Cu2BeSnSe4 [I-4]; DFT-r2SCAN; r2SCAN high-frequency relative permittivity: 10.91
Zr2SeS5 [Pm]; DFT-r2SCAN; r2SCAN high-frequency relative permittivity: 7.26
AgZnGaTe3 [Cm]; DFT-r2SCAN; r2SCAN high-frequency relative permittivity: 9.54
ilmenite-type ZnSnO3 [R-3]; DFT-r2SCAN; r2SCAN high-frequency relative permittivity: 4.25
alpha-Hf2O(PO4)2; DFT-r2SCAN; r2SCAN high-frequency relative permittivity: 3.12
SrAl2O(BO3)2 [R-3c]; DFT-r2SCAN; r2SCAN high-frequency relative permittivity: 2.36
CaGeO3 perovskite [Pnma]; DFT-r2SCAN; r2SCAN high-frequency relative permittivity: 4.08
GaSnO3 [P-31m]; DFT-r2SCAN; r2SCAN high-frequency relative permittivity: 4.14
BaSe3 [P-421m]; DFT-r2SCAN; r2SCAN high-frequency relative permittivity: 6.96
Ga2TeS2 [I41md]; DFT-r2SCAN; r2SCAN high-frequency relative permittivity: 5.84
MgAl10O16 [R3m]; DFT-r2SCAN; r2SCAN high-frequency relative permittivity: 2.96
scheelite SrWO4; DFT-r2SCAN; r2SCAN high-frequency relative permittivity: 3.35